Simulation summary

Within r2SCAN meta-GGA, Al18V2Mg3 (space group Fd-3m) is found to have an atomic volume of 16.5 Å^3/atom.